r2SCAN meta-GGA run on wurtzite-structure Al0.67Sc0.33N containing 4.17 at.% zinc and 4.17 at.% silicon relative to total cations, no applied stress, one SQS realization with cell contents Al28Sc16Si2Zn2N48 finished: longitudinal wave velocity along the c axis at constant electric displacement = 8.66 km/s
RPBE on r2SCAN geometries run on rearranged form of amorphous SiO2 with F, one impact of a neutral 25 eV Cl atom, incident along the normal, on a line that passes 0.56 Å from F 1.4 Å below the top and 0.92 Å from Si 2.3 Å below the top, slab at 0 K, at the moment of the greatest force on the projectile (remark: not checked against measurements; one trajectory, not a mean; a learned potential made the glass) finished: potential energy with respect to the substrate at rest and the projectile at infinite separation = 8.92 eV
r2SCAN + Landauer transport run on L12 Al3Sc Σ5 (210)[001] STGB containing P substituted for Al, solute coverage 0.89 atoms/nm² (remark: this method missed its lab check on pure metals' clean boundaries; may not be converged) finished: ΔRA relative to the clean boundary = 0.17 fΩ m², RA product = 1.70 fΩ m², mean electron reflectivity = 49.5 %, Landauer conductance divided by cross-sectional area = 0.2908 ×10¹⁵ S/m²
r2SCAN-D4//ωB97X-D3(BJ) run on gas-phase dissociation Htfac → CH3C(O)CHC(CF2)OH + F, parent molecule: trifluoroacetylacetone (enol) (remark: not checked against measurements) finished: BDE at 0 K = 4.71 eV
HSE06-D3(BJ)//r2SCAN+rVV10 run on HfF4 (100), reaction Hf* + 4 F* + 4 CH3OH(g) → Hf vacancy + Hf(OCH3)4(g) + 4 HF(g) at a top Hf atom (originally bonded to 6 F), lateral cell area of 1.52 nm² (remark: r2SCAN+rVV10 missed its lab check on which materials etch) finished: overall reaction energy per atom removed = 4.93 eV
r2SCAN ΔSCF on r2SCAN+rVV10 geometries run on NH2/NH-terminated β-Si3N4(0001) with 6.0 NH2 nm⁻² and 6.0 NH nm⁻², Cl atom (bonded to Hf) of intact adsorbed HfCl4, 0.67 nm⁻² coverage (remark: its lab check passed, but had no case like this) finished: chlorine 2p3/2 ionisation energy referred to the adsorbate-free surface's vacuum level after calibration against a single measured line = 202.94 eV
PBE0-D3(BJ)//ωB97X-D3(BJ) run on gaseous CFI3, name: fluorotriiodomethane (remark: not checked against measurements) finished: AIE (cation rearranges) = 9.00 eV, electron affinity (vertical) = 1.36 eV, adiabatic electron affinity EA_ad = 2.11 eV, VDE of the anion = 2.45 eV
GGA-PBEsol run on Cu3/Cu(111), adsorption only, no surface reaction (remark: the same calculation in r2SCAN+rVV10 missed its lab check) finished: energy of the heaped or upright form less the flat-lying form = 1.12 eV
r2SCAN meta-GGA run on fcc Rh Σ3(111)[1-10] symmetrical tilt grain boundary with P solute, solute coverage of one atom per 0.75 nm² (remark: not checked against measurements; the host has moments that may be an artifact) finished: free-surface segregation energy, ΔE_seg^FS, relative to substitutional solute in bulk Rh, for the lowest-energy site on either fracture surface (negative = segregation favored) = -1.88 eV
a collision-limit estimate on PBE0-D3(BJ) run on gas-phase reaction GaMe2(OSiMe3) → GaMe2 + OSiMe3 (remark: not checked against measurements) finished: log10 of an upper bound on the high-pressure rate constant in s⁻¹ at 200 °C = -31.3, log10 of an upper bound on the high-pressure rate constant in s⁻¹ at 300 °C = -22.5, log10 of an upper bound on the high-pressure rate constant in s⁻¹ at 400 °C = -16.3
r2SCAN+rVV10 run on Si2H6 adsorbed on Si0.5Ge0.5(100)-(2×1), with one H on each dimer atom, coverage 0.82 per nm², intact (remark: one random arrangement of the alloy) finished: d_min(Si_ads···H_surf), nonbonded = 2.80 Å, largest adsorption-induced change in Si-Si bond length = 0.015 Å, maximum adsorption-induced Si–H bond length change = 0.004 Å
ωB97M-V/C-PCM//B3LYP-D4 run on the aqueous cleavage of the Si-C bond of Si(OSiH3)(OH)2-CH3 (a cluster model of a low-k organosilicate) by HF, 3 further explicit waters, etchant at 1 mol/L, an alternative to the lowest path found, associative path (remark: this method missed its lab check) finished: activation free energy at 25 °C (largest rise from the reactants or any earlier minimum) = 170.5 kJ mol⁻¹
scalar-relativistic r2SCAN run on isolated system of one neutral sulfur atom and one neutral strontium atom, lowest electronic state found, positive when Sr carries the partial positive charge finished: μ at 0.2 Å separation = 0.05 D, μ at 0.25 Å separation = -1.24 D, μ at 0.3 Å separation = -1.62 D, μ at 0.35 Å separation = -1.27 D, μ at 0.4 Å separation = -0.77 D, μ at 0.45 Å separation = -0.56 D
PBEsol ΔSCF on r2SCAN+rVV10 geometries run on clean Ir(111), Cl atom (in C2H6ClSi; bonded to Si, and to Ir of the surface) of reacted SiMe2Cl2 (split into C2H6ClSi (on Ir) and Cl (on Ir)), 0.98 nm⁻² coverage (remark: not checked against measurements; other products may be lower) finished: core-level Cl 2p3/2 binding-energy shift (relative to Cl bonded to Si in gaseous SiMe2Cl2, after adding the adsorbate-free surface's work function) = -1.37 eV
r2SCAN+rVV10 run on 1 ML pseudomorphic Ta/Mo(110) (remark: the added element's arrangement is assumed) finished: work function = 5.0 eV
r2SCAN+rVV10 run on rutile TiO2 with 2 Y for Ti and 2 interstitial H in 8 formula units, lowest arrangement found, stress-free, space group Ima2, the ideal rutile cell's axes a ≤ b (remark: not checked against measurements) finished: a-axis lattice constant = 4.754 Å, lattice parameter b = 4.754 Å, c = 3.128 Å, V per formula unit = 35.22 Å^3, greatest deviation of any interaxial angle from 90° = 4.8 degrees
ωB97X-D3(BJ) run on gaseous Zn(OH)(dmap)⁺, doublet, rearranged, cation of: (1-dimethylamino-2-propoxo)(hydroxo)zinc finished: energy of zero-point vibrations = 5.019 eV
DFT-LDA run on polar orthorhombic Hf0.5Zr0.5O2 (space group 29) with cation-site Ca at 6.25% and compensating O vacancies on 3.12% of the O sublattice, no applied stress, one SQS realization with cell contents Hf15Zr15Ca2O62 finished: orientationally averaged static dielectric constant, clamped cell = 22.9, εaa(0) at fixed strain, a being the long axis = 20.0, εb at fixed strain (static) = 23.6, static dielectric constant parallel to the polarization axis c at constant strain = 25.2
HSE06 hybrid DFT run on substitutional La on the Ru site in the Ru(0001)/amorphous SiO2/Ru(0001) stack with 1.1 extra O atoms per nm², interface 1, 1.2 Å from the electrode's outermost plane, site bonded to 1 O and 9 Ru, 10.5×10¹³ /cm² (remark: one site in one model; the defect moves or rebonds away from this site; run without spin; a hybrid's energy for a metal is a doubtful reference; not checked against measurements) finished: energy of formation with respect to double hexagonal close-packed lanthanum and hexagonal close-packed ruthenium, with the Fermi level set by the electrode = -2.92 eV
r2SCAN meta-GGA run on SiC in F-43m, Hf_Si at the ESF on the (111) plane, net charge 0 e (remark: not checked against measurements) finished: ΔE_seg (site adjacent to the fault plane, nearest position, negative = segregation favored) = -0.194 eV, change in fault energy per 1% of sites, estimated for a dilute random solid solution = -4.4 mJ/m²
ωB97M-V/SMD//B3LYP-D4 with no outer waters run on [In(C4H5O4)(OH)(H2O)4]+ (solvent: water), octahedral, singlet, ligand bound by 1 carboxyl O, protonated at carboxyl O; ligand, in any protonation state: succinate finished: IAO net charge q(In) = 1.64 e, intrinsic atomic orbital charge on the succinate ligand = -0.72 e, IAO partial charge of the OH ligand = -0.51 e, mean IAO partial charge on the H₂O ligands = 0.15 e, highest IAO charge on any H atom = 0.443 e
HSE06 on r2SCAN geometries run on amorphous In-Zn mixed oxide with a molar In-to-Zn ratio of 1:1, O atom (bonded to 1 In and 3 Zn; 2.85 Å from the defect) at interstitial H (charge -1; as H on metal; nearest metals Zn at 1.6 Å, In at 1.9 Å, Zn at 2.4 Å, Zn at 2.7 Å and In at 2.8 Å) (remark: such values missed their lab check; a learned potential made the glass; usually not the lowest form at this charge) finished: ¹⁷O C_Q = 2.64 MHz
r2SCAN meta-GGA run on amorphous InGaZnO4 (cooled at 270 K/ps), O atom (neighbours Zn at 1.90 Å (which has 3 O), Zn at 2.03 Å (4 O), In at 2.15 Å (3 O), Zn at 2.19 Å (5 O); 2.53 Å from the defect) at an O vacancy (charge +1; the missing O was bonded to 1 In and 3 Zn; nearest metals In at 1.6 Å, Zn at 1.9 Å, Zn at 2.3 Å, Zn at 2.4 Å and Ga at 3.6 Å) (remark: not checked against measurements; a learned potential made the glass; this form is never the stable one in HSE06) finished: Fermi contact coupling A_iso of ¹⁷O = -42.4 MHz, ¹⁷O hyperfine principal value (smallest in magnitude) = -26.6 MHz, ¹⁷O hyperfine coupling Ayy (intermediate-magnitude principal value) = -26.9 MHz, ¹⁷O hyperfine coupling Azz (largest-magnitude principal value) = -73.8 MHz
PBEsol ΔSCF on r2SCAN geometries run on diamond cubic Si in Fd-3m, Ge on Si's site next to Te on Si's site, charge +2, atom: Ge with 3 Si at 2.39 Å and 1 Te at 2.69 Å, part of the defect (remark: such values missed their lab check; one k-point can split like atoms by about 0.3 eV; less sure, as charge may have moved towards the hole) finished: Ge 2p XPS chemical shift vs. Ge on the Si site (q = 0) = 1.12 eV